Calculated properties

Pt2Ni5Ga2 (001) (C2/m, monoclinic) (film thickness 11.0 Å) was studied in HSE12s, where its work function Φ equals 4.9 eV. Within DFT-r2SCAN, ordered Al0.5In0.25Ga0.25Te0.25Se0.25S0.5 (Pm, monoclinic) (remark: doubtful: the cell and its end members may not have kept one structure) is found to have a mixing energy relative to In3GaTeSeS2 and Al3GaTeSeS2 in the Pm structure of -0.858 meV/atom. Within BEEF-vdW, a thin film exposing the (0001) face of TiCo3 (slab thickness of about 8 Å) (remark: doubtful) is found to have a DOS within ~0.2 eV of E_F of 1.025 states/eV per atom, a spin polarization near the Fermi level of -56.73 % and a maximum spin magnetic moment on a single atom of 1.342 Bohr magnetons. A neutral Cd-on-Sn antisite defect in ordered CdSn0.5Si0.5O3 (R3, rhombohedral) (40-site supercell) was studied in r2SCAN+D3(BJ), where its theoretical widest band gap in the vicinity of the Fermi level equals 1.621 eV and its theoretical HOMO-LUMO energy gap ΔE_HL equals 0.582 eV.